Calculated properties

We ran r2SCAN on YZrIn4 (space group F-43m) and found that its volume is 24 Å³ per atom.